DFT results

Formula, Symmetry, Case, Theory, Remark, Formation energy [eV/atom]
MnCu4ZnGaSn, P4/mmm, -, WC, doubtful: it includes the strain energy of another functional's geometry, 0.0
GaI4In2Na, #10, -, DFT-LDA, -, -0.8
Pd6ScTi, #123, -, HSE, doubtful: it includes the strain energy of another functional's geometry, -0.9
Ca2O4Ti, #139, -, RPA@r²SCAN, -, -3.3
vanadium digermanide, #62, -, optB88-vdW, doubtful: it includes the strain energy of another functional's geometry, 0.0
Br6ITl, #2, -, WC, doubtful: it includes the strain energy of another functional's geometry, -0.4
C18H22As2O4, #2, -, r²SCAN+D3(BJ), -, -0.2
BaGeO5Zr, #15, -, GGA-PBEsol, -, -2.8
AgCu5, #189, -, RPA@r²SCAN, -, 0.1
Ge3Ni2Sc2, #63, -, r²SCAN, -, -0.7
Al3Ca3Ge2NbO14, #150, -, HSE, doubtful: it includes the strain energy of another functional's geometry, -2.8
Ba4SbSe8Y, #65, -, r²SCAN, -, -1.7
F6HgRb2, #225, -, DFT-LDA, -, -1.9
AlRu7, #225, -, PET-OMat-S (machine-learned potential), -, 0.0
Ge2MnO6Re, #225, -, r²SCAN, doubtful, -1.1
In3N7Sc4, #139, "I4/mmm ordering, 57% unlike pairs", vdW-DF-C09, doubtful: it includes the strain energy of another functional's geometry, -1.4